First-principles data

According to transition-state theory on r2SCAN+rVV10, the reaction C5H14NSi* + H2 → SiMe3(NMe2) + H* at a full inhibitor layer of (dimethylamino)trimethylsilane (bound by SiMe3(NMe2) → SiC5H14N* + ½ H2; 2.0 per nm²) on bare Mo(110) (1.54 nm² cell, gas at 10 Pa) (remark: this method missed its lab check on layers' densities and losses; the loss may only thin the layer) has a log10(net TOF / s⁻¹) at 150 °C, without competing reactions of -3.1, a log10(net TOF / s⁻¹) at 250 °C, without competing reactions of 0.2, a log10(net TOF / s⁻¹) at 350 °C, without competing reactions of 2.2 and a log10(net TOF / s⁻¹) at 450 °C, without competing reactions of 2.6.
According to r2SCAN, a niobium–nitrogen defect pair (Nb_Hf–N_i) in monoclinic HfO2 (charge +4, C1 symmetry, local vibrational mode: the highest of 2) (remark: its lab check passed, but had no case like this) has a Δω_harm (¹⁴N → ¹⁵N at the defect N) of -24.2 1/cm.
According to PBE0-D3(BJ), the gas-phase reaction [AlCl2(SMe)]2 → 2 AlCl2(SMe) (remark: not checked against measurements) has a ΔH_diss at 298 K of 216.9 kJ mol⁻¹ and a reaction entropy at a temperature of 298 K and a pressure of 1 bar of 203 J/(mol K).
At the PBE0-D3(BJ)//ωB97X-D3(BJ) level, the gas-phase dissociative electron attachment e⁻ + Mo(C4H6)(CO) → Mo(C4H6)⁻ + CO (ligand: butadiene) (remark: not checked against measurements; a ground state's spin is unsure) shows a 0 K thermochemical threshold energy of 1.58 eV.
At the r2SCAN level, the inversion domain boundary of the type IDB* on (10-10) in SiC (P63mc) (remark: not checked against measurements) shows a fault energy per unit area of 466 mJ/m².
According to r2SCAN molecular dynamics, the Si PKA in Si (Fd-3m, no. 227) (PKA coordinated by 4 Si, 144-atom supercell, 0 K, recoil direction [0.72 1 0.27], 24° from the direction to a bonded neighbor, impact parameter 1.0 Å with the Si atom 2.1 Å ahead) has a maximum kinetic energy of any atom other than the PKA at a recoil energy of 6.91 eV of 3.1 eV, a maximum kinetic energy of any atom other than the PKA at a recoil energy of 8.29 eV of 3.5 eV, a maximum kinetic energy of any atom other than the PKA at a recoil energy of 9.95 eV of 4.2 eV, a maximum kinetic energy of any atom other than the PKA at a recoil energy of 11.9 eV of 5.1 eV, a maximum kinetic energy of any atom other than the PKA at a recoil energy of 14.3 eV of 6.1 eV and a maximum kinetic energy of any atom other than the PKA at a recoil energy of 17.2 eV of 7.2 eV.
At the PBE0-D3(BJ)//ωB97X-D3(BJ) level, gaseous CrBr3 (name: chromium tribromide) (remark: not checked against measurements; a ground state's spin is unsure) shows an ionization energy (adiabatic) of 9.74 eV.
According to r2SCAN+rVV10, the reaction Si-O + H2O → Si-OH + H-O of one molecule with one Si-O bond in a-Si4O5N2 (product of the attack on Si with 2 O and 2 N neighbours, at one 1.65 Å bond chosen for a low-lying transition state, the departing O joined to 2 Si at 91° to the bond) (remark: a learned potential made the glass) has a net charge on the attacked Si by Bader partitioning of 3.16 e, a Bader charge on the leaving O atom of -1.46 e, a q_Bader(O of the molecule) of -1.46 e and a QTAIM charge of the transferred H atom of 0.66 e.
According to HSE06, cerium-substituted P21/c ZrO2 (12.5% of cation sites) with the dopants filling adjacent cation planes in turn, the planes stacked along the polar phase's b axis (unstrained Zr28Ce4O64 supercell) has a mean static relative permittivity at constant strain of 21.5, a smallest principal value of εr^S (static) of 19.3, a median principal value of the static relative permittivity tensor, constant strain of 21.5 and a largest principal static dielectric constant at fixed strain of 23.8.
At the binary-encounter-Bethe (BEB) theory on Hartree-Fock orbitals with an ωB97M-V threshold level, gaseous SbH2(OEt) (name: ethoxodihydridoantimony) (remark: not checked against measurements) shows a Maxwellian EII rate coefficient at kT_e = 2 eV of 3e-16 m³/s, a Maxwellian EII rate coefficient at kT_e = 3 eV of 2.4e-15 m³/s, a Maxwellian EII rate coefficient at kT_e = 5 eV of 1.6e-14 m³/s and a Maxwellian EII rate coefficient at kT_e = 10 eV of 8.3e-14 m³/s.
According to r2SCAN+rVV10//rev-vdW-DF2, SiH2Cl2* → SiHCl2* + H* on Cu(111) (remark: not checked against measurements) has a ΔrE for separately adsorbed species of -0.42 eV.
At the RPBE//rev-vdW-DF2 level, CH3CH(a) → CH2CH(a) + H(a) on the (110) face of CsCl-prototype RuSi terminated by both Ru and Si (remark: not checked against measurements) shows a ΔrE for separately adsorbed species of 0.02 eV.
At the a mean-field microkinetic model on RPBE//rev-vdW-DF2 (worse than guessing on published processes) level, an AB-type thermal ALD process for Ru on Ru(0001) (A = Ru(MeCp)2, B = HCHO) (doses: 10 Pa for 2 s then 100 Pa for 10 s, with 5 s purges) (remark: this model missed its lab check; the model has no sink for the precursor's carbon, so any that stays limits growth; no growth of Ru, with solid C favoured; that may be false, as this functional puts deposition too far uphill) shows a net GPC (Ru, 100 °C) of 0.00 atoms/nm², a net GPC (Ru, 300 °C) of 0.00 atoms/nm² and a net GPC (Ru, 400 °C) of 0.00 atoms/nm².
According to PBEsol ΔSCF on r2SCAN+rVV10 geometries, a Cl atom (bonded to 2 Zn of the surface) of reacted HfCl4 (split into Cl3Hf (on F, O and Zn) and Cl (on Zn)) on fluorinated wurtzite ZnO(10-10), with 11.9 F per nm² (adsorbate coverage of 0.75 per nm²) (remark: not checked against measurements; the surface is metastable, as it has a lower form; other products may be lower) has a Cl 2p3/2 XPS chemical shift referenced to the Cl atom bonded to Hf in the free HfCl4 molecule of -0.69 eV.
At the rev-vdW-DF2 with spin-orbit coupling level, bilayer α-In2Se3 with AcBbA BcCaB stacking (tetrahedral sides facing each other) (-1% equibiaxial strain, bottom-up stacking notation, uppercase anions) (remark: not checked against measurements; a layer's own planes slip at some shifts, so it may keep its form only by symmetry) shows an average electrostatic potential at the top-layer atoms relative to the bottom-layer atoms of -14.5 mV.
At the r2SCAN level, a Zn atom (bonded to 4 O; 3.59 Å from the defect) at an O vacancy holding one H (charge +1; as H on metal; the missing O was bonded to 1 In and 3 Zn; nearest metals Zn at 1.8 Å, In at 2.1 Å, Zn at 2.3 Å, Zn at 2.5 Å and Zn at 3.6 Å) in a-InGaZnO (In:Ga:Zn = 1:1:2) (remark: not checked against measurements; a learned potential made the glass; without the cell's charged background, about 0.2 eV higher per unit of positive charge; with the core hole its sign may differ) shows an initial-state Zn 1s core-level shift (CLS) from the mean Zn binding energy in the defect-free film of 0.28 eV and a Zn 1s binding energy shift in the initial-state approximation, relative to the same atom without the defect of 0.04 eV.
At the ωB97X-D3(BJ) level, gaseous TeH(SiH3) (name: hydrido(silyl)tellurium) shows a q_Hirshfeld(Te) of -0.05 e, a Hirshfeld charge of the monatomic H ligand on the Te center of 0.01 e and a Hirshfeld partial charge on the silyl ligand of 0.03 e.
At the RPBE//rev-vdW-DF2 level, the dissociation of adsorbed Al(CH3CH(CH2)CH3)2I into adsorbed Al(CH3CH(CH2)CH3)2 and I on Al-terminated Al3Ta(110) (remark: a lower path, on which other bonds change too, may exist) shows a forward activation barrier from the adsorbed reactant of 0.61 eV and an apparent activation barrier, referenced to the gas-phase reactant of 0.38 eV.
According to r2SCAN, an O atom (bonded to 1 In and 2 Ga; 3.48 Å from the defect) at interstitial H (charge -1; as a hydroxyl; nearest metals Ga at 2.4 Å, In at 2.5 Å, In at 2.6 Å, In at 2.8 Å and Ga at 3.0 Å) in amorphous InGaZnO4 of low density (4.75 g/cm³) (remark: such values missed their lab check; a learned potential made the glass; it may ionize in a larger cell; metals trap two of the electrons, and in HSE06 such forms are almost never as stable as charge +1) has a C_Q (e²qQ/h) of ¹⁷O of 4.40 MHz and a quadrupolar asymmetry of 0.52.
According to r2SCAN+rVV10, O2 adsorbed on hydroxylated bixbyite Y2O3(111), with 3.1 bridging OH per nm² (coverage 0.52 per nm², intact) (remark: the gap nearly closes, so it's sensitive to the cell and method) has a shortest adsorbate–surface O–Y distance of 2.83 angstrom and a largest adsorption-induced change in O-O bond length of 0.011 angstrom.
At the optB88-vdW//rev-vdW-DF2 level, the reaction CH2CH* → CH2C* + H* on Ni(111) (remark: the same calculation in rev-vdW-DF2 missed its lab check) shows a forward activation barrier from the adsorbed reactant of 0.33 eV.
At the r2SCAN level, the fcc/C49 interface with Cu(111) ∥ HfSi2(001) (listed bottom to top, common cell with 19:4 surface unit cells, peak strain 1.9%, successive crystals' close-packed directions rotated 1°) (remark: an idealized interface) shows an electrons lost per unit area by the lower Cu (Bader analysis, negative if gained) of -1.9 e/nm² and a net Bader charge per unit area of the upper HfSi2 of 1.9 e/nm².
According to LDA, ZrO2 (polar orthorhombic Pca2₁) doped with Mn on 6.25% of the cation sublattice and charge-balanced by vacancies on 3.12% of O sites (fully relaxed, single Zr30Mn2O62 SQS) (remark: not checked against measurements) has an a-axis lattice parameter of 5.199 angstrom, a cell length b of 5.009 angstrom and a c-axis lattice constant of 5.055 angstrom.
At the r2SCAN+rVV10 level, one Kr atom in amorphous organosilicate dielectric (SiCOH) averaging 0.67 methyl groups per silicon atom (simulated as Si27C18O45H54) (at the bottleneck of one simulation cell, centered 1.68 Å from the nearest atom of the unperturbed glass, shortest guest–host contact Kr···H 2.74 Å) (remark: not checked against measurements; the glass is a bond-switching model) shows a permeation activation energy EP (maximum along the most favorable pathway through the glass, measured from the free gas) of 0.35 eV, a diffusion barrier (highest point on the lowest-barrier path through the glass, relative to the lowest-energy site) of 0.62 eV and a ZPVE contribution to the permeation energy barrier of 0.01 eV.
At the a collision-limit estimate on ωB97M(2)//PBE0-D3(BJ) with Lindemann falloff level, the gas-phase reaction Rh(MeCp)(chd) → Rh(cyclo[CH2CHCHCHCHCH])(MeCp) + H (chd: 1,3-cyclohexadiene) (remark: not checked against measurements) shows a log k upper limit (base 10, k in s⁻¹) at 300 °C and 100 Pa N2 of -14.9.
At the ωB97M-V//ωB97X-D3(BJ) level, gaseous Zr(SMe)4 (name: tetrakis(methanethiolato)zirconium) (remark: not checked against measurements) shows an IP_vert of 8.83 eV, an ionization energy (adiabatic) of 8.13 eV, a vertical first electron affinity of 0.80 eV, an adiabatic electron affinity EA_ad of 1.36 eV and a vertical detachment energy (VDE) of the anion of 1.60 eV.
According to B3LYP-D4/C-PCM, the second transition state in the aqueous cleavage of the Si-N bond of Si(NH2)F2-N(SiH3)2 (a cluster model of silicon nitride) by acid hydrolysis with H3O⁺ (3 further explicit waters, etchant at 1 mol/L, associative path; at this point: H transfer) has a distance between the central Si and the leaving N of 1.722 angstrom and an imaginary frequency (absolute value) of 214 1/cm.
At the r2SCAN+rVV10 level, the reaction RuCp2 → C10H9Ru* + H* (by C-H scission, with the H going to the surface's N; RuCp2 = bis(cyclopentadienyl)ruthenium) at a full inhibitor layer of aniline (bound by aniline → C6H6N* + ½ H2; 4.5 per nm²) on TiN(100) (clean surface) (lateral cell area: 1.78 nm²) (remark: not checked against measurements; from a constrained structure, not a true saddle) shows a transition-state level, with the zero of energy at the separated reactants of 4.26 eV and a ΔETS = ETS(with inhibitor) − ETS(without inhibitor), best site on each surface of 4.03 eV.
According to HSE06 ΔSCF on r2SCAN geometries, an O atom (neighbours Ga at 1.86 Å (which has 4 O), Ga at 1.94 Å (5 O), Ga at 2.13 Å (5 O), Zn at 2.17 Å (5 O); 3.79 Å from the defect) at an O vacancy holding one H (charge +1; as H on metal; the missing O was bonded to 1 In, 1 Ga and 2 Zn; nearest metals In at 1.9 Å, Zn at 2.0 Å, Zn at 2.1 Å, Ga at 2.2 Å and Ga at 3.6 Å) in amorphous In-Ga-Zn oxide (In:Ga:Zn = 2:1:1) (remark: not checked against measurements; a learned potential made the glass; without the cell's charged background, about 0.2 eV higher per unit of positive charge) has a ΔEB(O 1s) with respect to the pristine-film O average of 0.30 eV.
At the PBE0-D3(BJ)//ωB97X-D3(BJ) level, the gas-phase dissociation ZrH(NHMe)3 → ZrH(NHMe)2 + NHMe (remark: not checked against measurements) shows a BDE(0 K) of 3.95 eV.
According to HSE06//r2SCAN+rVV10, the removal of one surface atom as SiCl4(g) on rearranged form of bare β-Si3N4(0001), after replacing 2.7 N per nm² by 3 Cl each (1.50 nm² cell) (remark: not checked against measurements; a rebuilt layer, which a real surface needn't reach; an upper bound) has an E_removal (easiest site found, any ligands from the surface) of 2.74 eV.
According to PBE0-D3(BJ)/SMD//B3LYP-D4, the aqueous oxidation of the Ge-Ge bond of Ge(OH)3-GeH3 (a cluster model of germanium) by HO2⁻ (3 further explicit waters, etchant at 1 mol/L, multistep oxidation) (remark: this method missed its lab check) has a Gibbs energy change ΔG for forming the prereaction complex from the separated reactants at 25 °C of 4.5 kJ mol⁻¹, an activation free energy from the separated reactants to the first transition state (Ge–O bond formation) at 25 °C of 27.5 kJ mol⁻¹, a ΔG(INT) vs. separated reactants (adduct, 25 °C) of 10.0 kJ mol⁻¹, a G_rel of TS2 (Ge–O formation, Ge–Ge and O–O scission, 2 × H transfer, 25 °C, zero at isolated reactants) of 59.5 kJ mol⁻¹ and a ΔG(separated reactants → product complex) at 25 °C of -352.4 kJ mol⁻¹.